DFT results

ωB97X-D3(BJ) gives gaseous Ir(SiH3)(CO)4 (name: tetracarbonyl(silyl)iridium) a maximum C-Ir-Si angle of 180 degrees.